First-principles data

Crystal; Space group; Case; Method; Remark; Phonon frequency (below which 50% of the heat is carried) [THz]; Phonon mean free path (below which 50% of the heat is carried) [nm]
3C-SiC; F-43m; Te on C's site, charge +1, 1 unpaired electron, no free-carrier scattering, 1e20 defects/cm³, 300 K, relaxation-time approximation; r2SCAN + T-matrix and Boltzmann transport; "this method missed its lab check on dopants that give free carriers; the defect's scattering is probably a little low; leaves out scattering by the defect's spin or reorientation; may not be converged in the phonon mesh"; 2.6; 420